Computed values

Task: estimate the r²SCAN on HSE06 geometries result for Zr_La in hexagonal lanthanum(III) oxide (space group P-3m1) (charge 0, spin 1/2, about Cs symmetry, nucleus: O with 1 Zr at 2.15 Å and 3 La at 2.32 to 2.37 Å, 2.15 Å from the atom with the most spin) (remark: this charge is never the stable one).
Answer: atomic spin population (Voronoi partitioning) 0.068 electrons

Task: estimate the PBEsol result for the band of the O-H stretch of weakly hydrogen-bonded OH bonded to Si (the higher in wavenumber of 2 such; one mode per cell) at the reacting site before the step O-HfI3* + H2O → O-HfI2(OH)* + HI (earlier: HfI4 binds at O-H and loses I as HI) on α-cristobalite SiO2(101) slab bearing 4.9 single silanols (≡Si-OH) per square nanometer of surface (lateral cell size 1.6 nm²) (remark: not checked against measurements).
Answer: integrated IR absorption intensity per cell, polarised along the surface normal 1.2 km/mol

Task: estimate the HSE06//r²SCAN+rVV10 result for the reaction H2O(g) → O(surface) + H2(g) on diamond(111), with one H on each top C atom, after adsorbing 1.1 O per nm² (lateral cell area of 0.88 nm²) (remark: r2SCAN+rVV10 missed its lab check on metals).
Answer: average ΔE of reaction over the coverage range from zero to the present coverage 1.08 eV

Task: estimate the HSE06 on r²SCAN geometries result for an O atom (bonded to 3 In and 1 Zn at 2.04 to 2.26 Å) in amorphous phase of In-Ga-Zn-O with 2:1:3 cation stoichiometry (undefected host, quenched structure no. 7) (remark: such values missed their lab check; a learned potential made the glass).
Answer: electric quadrupole coupling constant C_Q of the O-17 nucleus 3.75 MHz

Task: estimate the RPBE result for the (11-21) symmetric tilt boundary of hcp ruthenium with tilt axis [1-100] (40-site bicrystal supercell, smallest width 4.7 Å, 13 Å between boundaries, stretched along the boundary normal at 0 K with lateral dimensions fixed, 450 eV energy cutoff) (remark: not checked against measurements; usually a few % past an instability).
Answer: ideal tensile strength (maximum normal stress) 31.2 GPa

Q: What does HSE06-D3(BJ) on r²SCAN+rVV10 geometries give for a SnSSe/PtSe2 van der Waals bilayer midway between AbC AbC and AbC BcA stacking, upper SnSSe layer with Se facing PtSe2, S facing vacuum and Sn in between (stacking notation starts at the bottom, capitals mark anions, common in-plane lattice imposed on the layers) (remark: not checked against measurements)?
A: The Δφ (electrostatic potential in vacuum, above minus below) is -238.9 mV.

Task: estimate the r²SCAN result for Co segregant at the N-terminated Rh(111)/WC-type TaN(0001) coincidence interface (one solute per 1.00 nm² of interface, lattice-matched at 16:13 surface cells with a 13.9° twist, mismatch strain of 1.5% and 1.5% taken up by TaN) (remark: not checked against measurements; an idealized interface, with no sites tried inside the TaN).
Answer: solute binding energy at the most stable site relative to a substitutional site in bulk Rh, negative if bound -0.41 eV

Q: What does PBEsol ΔSCF on r²SCAN+rVV10 geometries give for a Cl atom (bonded to Mo, and to Si of the surface; one of 2 alike) of intact adsorbed MoCl5 on uncovered (111) face of CoSi2 with a terminal silicon–cobalt–silicon trilayer (adsorbate coverage of 0.91 per nm²) (remark: its lab check passed, but had no case like this; at best metastable, as a reacted form is lower)?
A: The Cl 2p3/2 binding energy (referenced to the Fermi level, calibrated to one measured line) is 198.97 eV.

Q: What does r²SCAN give for W-doped Σ7 (321)[-111] symmetric tilt grain boundary in fcc Ir (substituted for the most compressed Ir atom, one solute atom per 0.83 nm² of grain boundary) (remark: this method missed its lab check)?
A: The ΔE_seg (bulk Ir substitutional reference, negative = exothermic segregation) is -0.01 eV.

Q: What does PBEsol on HSE06 geometries give for a Ga dangling bond (backed by three N) (charge +1; 1.2 Å into the GaN from the interface at the Ga face (0001) of GaN; nearest its centre are Ga at 0.0 Å, N at 1.9 Å and N at 1.9 Å) in a stack of HfO2 on (0001) GaN (remark: atoms' shifts narrowly missed their lab check; one small model of the interface)?
A: The defect-induced initial-state Ga 2p core-level shift for one atom 0.0 Å from the defect center is 1.44 eV, the defect-induced N 1s BE shift without final-state effects (one atom 1.9 Å from the defect center, lower signed value of the 2 site types there) is 0.66 eV, the mean initial-state N 1s core-level shift (CLS) in binding energy due to the defect for 2 atoms at 1.9 Å from its centre (higher in value of 2 inequivalent sets there) is 0.74 eV, the defect-induced initial-state N 1s core-level shift for one atom 2.8 Å from the defect center is 0.50 eV, the initial-state ΔBE(Ga 2p) due to the defect (avg. of 3 atoms, 2.9 Å from defect center) is 0.47 eV and the initial-state ΔBE(Ga 2p) due to the defect (avg. of 4 atoms, 3.2 Å from defect center) is 0.32 eV.

Q: What does LDA give for the SnS-type SnTe monolayer (in a form that is relaxed from a start with the two planes slid opposite ways, and the metals close together between the chalcogens, on the polar form's lattice) (remark: not checked against measurements; it has no polar well)?
A: The ΔE vs. the polar structure is 257.55 meV per 4-atom cell.

Task: estimate the r²SCAN result for Cr_Hf in m-hafnium dioxide (net charge: -1, number of unpaired electrons: 3).
Answer: separation between chromium and its 7th closest neighboring oxygen atom 2.71 Å and Cr–O stretching force constant for the 7th nearest O atom -1.4 eV/Å²